First-principles data

| crystal | symmetry | system | functional | remark | formation energy [eV] |
|---|---|---|---|---|---|
| Pt2CuZn | I4/mmm | neutral Pt vacancy, 32-atom cell, from the pure elements | HSE06 hybrid DFT | doubtful: it includes the strain energy of another functional's geometry | 1.63 |
| Ag8CuIn3 | P3m1 | neutral Ag-on-Cu antisite, 48-atom cell, from the pure elements | SG4 | doubtful: it includes the strain energy of another functional's geometry | -0.69 |
| BaAl4O7 | C2/c | neutral Al vacancy (site 2 of 2), 48-atom cell, from the pure elements | WC | doubtful: it includes the strain energy of another functional's geometry | 13.25 |
| AuCa2Pd3 | R-3m | neutral carbon in an interstitial position (C_i), 24-atom cell, from the pure elements | r²SCAN+rVV10+SOC | doubtful: it includes the strain energy of another functional's geometry | 2.13 |
| Pt2SSe5Ta | Cm | neutral tantalum vacancy (V_Ta), 36-atom cell, from the pure elements | SevenNet-0 (machine-learned potential) | doubtful: it includes the strain energy of another functional's geometry | 3.24 |
| Al8CuPt2Ru | P422 | neutral platinum vacancy (V_Pt) (next to 8 Al and 2 Cu), 24-atom cell, from the pure elements | HSE06 hybrid DFT | doubtful: it includes the strain energy of another functional's geometry | 2.90 |
| Au5Cu7 | C2/m | neutral Cu vacancy (site 4 of 4), 36-atom cell, Au-rich | HSE06 hybrid DFT | doubtful: it includes the strain energy of another functional's geometry | 0.74 |
| C4CuK3N4 | R3c | neutral nitrogen vacancy (V_N) (site 1 of 2), 24-atom cell, from the pure elements | GGA-PBEsol | - | 5.85 |
| Ca2CoPt3Si4 | P-4m2 | neutral calcium self-interstitial (Ca_i), 30-atom cell, from the pure elements | r²SCAN+rVV10 | - | 3.20 |
| Cu2PdSn | Pmn21 | neutral palladium antisite on the tin site (Pd_Sn), 32-atom cell, from the pure elements | GGA-PBEsol | - | 0.40 |
| SrCo4O8 | R-3m | neutral Co interstitial, 26-atom cell, from the pure elements | GGA-PBEsol | doubtful: the cell isn't fully relaxed | 0.98 |
| BaCuN | P42/mmc | neutral nitrogen vacancy (V_N), 24-atom cell, from the pure elements | r2SCAN meta-GGA | - | 1.87 |
| LaNaNiO6W | P21/m | neutral oxygen vacancy (V_O) (site 2 of 4), 40-atom cell, from the pure elements | GGA-PBEsol | - | 3.91 |
| C3OZr4 | Cmmm | neutral hydrogen in an interstitial position (H_i), 32-atom cell, from the pure elements | GGA-PBEsol | - | 1.05 |
| Ga2N4ScY | P2/m | neutral fluorine in an interstitial position (F_i), 32-atom cell, from the pure elements | OFR2 | doubtful: it includes the strain energy of another functional's geometry | -0.49 |
| Ga3S4 | I41/amd | neutral H interstitial, 28-atom cell, S-rich | r2SCAN meta-GGA | doubtful: it includes the strain energy of another functional's geometry | 0.64 |
| MoNb2TaW4 | Pmmm | neutral tungsten antisite on the molybdenum site (W_Mo), 32-atom cell, from the pure elements | r²SCAN+SOC | - | 0.13 |
| Bi2OSr4 | P21/m | neutral bismuth self-interstitial (Bi_i), 28-atom cell, from the pure elements | r²SCAN+D3(BJ)-ATM | doubtful: it includes the strain energy of another functional's geometry | 0.57 |
| SSeTe2W2 | P3m1 | neutral selenium vacancy (V_Se), 24-atom cell, from the pure elements | MACE-MPA-0 (machine-learned potential) | doubtful: it includes the strain energy of another functional's geometry | 2.71 |
| Ge2TaV2Zr | P4mm | neutral tantalum antisite on the vanadium site (Ta_V), 24-atom cell, from the pure elements | mBEEF | doubtful: it includes the strain energy of another functional's geometry | 0.33 |
| Br2FY | - | neutral fluorine vacancy (V_F) in a sheet, 36-atom cell, from the pure elements | r2SCAN meta-GGA | - | 6.92 |
| Cu2GeSeTe2 | Cmc21 | neutral Te vacancy, 36-atom cell, from the pure elements | r²SCAN+SOC | doubtful: it includes the strain energy of another functional's geometry | 1.33 |
| AgLaZn2 | Fm-3m | neutral lanthanum vacancy (V_La), 32-atom cell, from the pure elements | r²SCAN+rVV10+SOC | doubtful | 1.04 |
| BaH4O4P2 | Ccce | neutral oxygen vacancy (V_O), 44-atom cell, from the pure elements | MACE-MPA-0+D3(BJ) (machine-learned potential) | - | 4.61 |